DFT results

Crystal & Space group & Method & Remark & Result \\
\hline
rhombohedral LiK$_{2}$BiCl$_{6}$ & R3, #146 & HSE06+BSE & - & E$_{b}$ (lowest direct exciton) 1.244 eV; lowest bright exciton energy 3.651 eV; real part of the complex refractive index at 589 nm with excitonic effects 1.992 \\
monoclinic Ba$_{2}$LaAsO$_{6}$ & C2/m, #12 & HSE06+BSE & doubtful & E$_{b}$ (lowest direct exciton) 0.708 eV; real part of the complex refractive index at 589 nm with excitonic effects 2.061 \\
ZrAs2O6F2 & P-3m1 & HSE06+BSE & - & E$_{b}$ (lowest direct exciton) 1.457 eV; lowest bright exciton energy 4.897 eV; real part of the complex refractive index at 589 nm with excitonic effects 1.757 \\
trigonal Ti$_{2}$SiO$_{6}$ & P$\bar{3}$1m, #162 & HSE06+BSE & - & E$_{b}$ (lowest direct exciton) 0.568 eV; lowest bright exciton energy 3.305 eV; real part of the complex refractive index at 589 nm with excitonic effects 2.647 \\